Calculated properties

| formula | symmetry | functional | longitudinal wave velocity of the polycrystalline aggregate [km s⁻¹] | transverse sound velocity vt of the polycrystalline aggregate [km s⁻¹] | Debye temperature from elastic constants [K] |
|---|---|---|---|---|---|
| CaCu4Sn | F-43m | HSE06 | 4.581 | 2.613 | 343.2 |
| BAl3P3Sb | Amm2 | PBEsol | 6.936 | 3.964 | 484.0 |
| CsPbBr2Cl | Cmc2_1 | PBEsol | 2.295 | 1.181 | 119.7 |
| Ba2SrH3O3Br3 | R3 | PBEsol | 3.328 | 1.599 | 195.8 |
| Zn3Ga3SbAs2S3 | Cm | PBEsol | 4.872 | 2.733 | 323.2 |
| Nb2V4N3 | C2 | PBEsol | 8.110 | 4.461 | 661.1 |
| Ba4Po3Te | Pm-3m | PBEsol | 2.884 | 1.629 | 153.1 |
| Na2Al2SeS3 | P1 | PBEsol | 4.028 | 2.352 | 276.5 |